TiAl3-type TaNi3 | r2SCAN | mass density: 12.35 g/cm^3 | energy relative to competing phases: -73 meV atom⁻¹ | cohesion energy: 5.82 eV per atom | DOS at the Fermi level: 0.36 per eV per atom
Co2Sn3Se3 [R-3, no. 148] | r2SCAN | mass density: 7.11 g/cm^3 | energy relative to competing phases: -4 meV atom⁻¹ | cohesion energy: 3.70 eV per atom
strontium digallide [P6/mmm, no. 191] | r2SCAN | mass density: 4.90 g/cm^3 | energy relative to competing phases: -55 meV atom⁻¹ | cohesion energy: 3.09 eV per atom | DOS at the Fermi level: 0.38 per eV per atom
In8SnSi7O28 [Cm, no. 8] | B3LYP | mass density: 5.03 g/cm^3 | energy relative to competing phases: 29 meV atom⁻¹
BaPtIn6 [P4/mmm, no. 123] | r2SCAN | mass density: 8.00 g/cm^3 | energy relative to competing phases: 18 meV atom⁻¹ | cohesion energy: 3.29 eV per atom | DOS at the Fermi level: 0.31 per eV per atom
LaMg4Rh2 [P42/mnm] | r2SCAN | mass density: 5.11 g/cm^3 | energy relative to competing phases: 16 meV atom⁻¹ | cohesion energy: 3.54 eV per atom | DOS at the Fermi level: 0.36 per eV per atom
MgCo2Mn2O8 [Imm2, no. 44] | r2SCAN+U | mass density: 4.77 g/cm^3 | energy relative to competing phases: 31 meV atom⁻¹
Ag2HgSiTe2Se2 [C2, no. 5] | r2SCAN+rVV10 | mass density: 6.45 g/cm^3 | energy relative to competing phases: 67 meV atom⁻¹ | cohesion energy: 2.98 eV per atom
BaCuSn2 [Cmcm, no. 63] | r2SCAN | mass density: 6.63 g/cm^3 | energy relative to competing phases: 25 meV atom⁻¹ | cohesion energy: 3.59 eV per atom | DOS at the Fermi level: 0.45 per eV per atom
Nd3Au3Sb4 [I-43d, no. 220] | HSE06+D3 | mass density: 10.47 g/cm^3 | energy relative to competing phases: -53 meV atom⁻¹
V6RuGa [P4/mmm, no. 123] | r2SCAN | mass density: 7.41 g/cm^3 | energy relative to competing phases: 78 meV atom⁻¹ | cohesion energy: 4.88 eV per atom | DOS at the Fermi level: 0.73 per eV per atom
KBiMgCl6 [P-31c, no. 163] | r2SCAN+rVV10 | mass density: 3.08 g/cm^3 | energy relative to competing phases: 19 meV atom⁻¹ | cohesion energy: 3.27 eV per atom
TmNiGe3 [Cmmm, no. 65] | r2SCAN | mass density: 8.48 g/cm^3 | energy relative to competing phases: -4 meV atom⁻¹ | DOS at the Fermi level: 0.24 per eV per atom
α-lanthanum metaborate | r2SCAN | mass density: 4.20 g/cm^3 | energy relative to competing phases: 7 meV atom⁻¹ | cohesion energy: 6.93 eV per atom [expt.: density = 4.2 g/cm³ (single crystal, X-ray density, X-ray diffraction)]
CaPdBi2 [P4/nmm, no. 129] | r2SCAN | mass density: 8.92 g/cm^3 | energy relative to competing phases: 26 meV atom⁻¹ | cohesion energy: 3.29 eV per atom | DOS at the Fermi level: 0.47 per eV per atom
gadolinium vanadate [I4_1/amd, no. 141] | r2SCAN+U | mass density: 5.48 g/cm^3 | energy relative to competing phases: -204 meV atom⁻¹ [expt.: density = 5.47 g/cm³ (single crystal)]